DFT results

monoclinic HfO2, N_O–Li_i complex, charge -1, spin 1/2, on the O site with 4 Hf at a mean 2.20 Å, about C1 symmetry, nucleus: Hf with 7 O at 2.04 to 2.26 Å, 5.76 Å from the atom with the most spin; HSE06 (remark: this charge is never the stable one); atomic spin population (Voronoi partitioning) 0.014 electrons; s-projected spin magnetization within the atom's PAW sphere 0.001 electrons; d-projected spin magnetization within the atom's PAW sphere 0.013 electrons
H_O (one H in an O vacancy) in amorphous In2O3, modelled in 150-atom cells; HISS (remark: a learned potential made the glass; not checked against measurements); site-to-site standard deviation of the H incorporation energy into the vacancy from H2 gas, per H, q = 0 (empty) and q = +1 (filled), EF at the CBM 0.53 eV; site-to-site standard deviation of the H incorporation energy into the vacancy from H2 gas, per H, q = +2 (empty) and q = +1 (filled), EF at the CBM 0.34 eV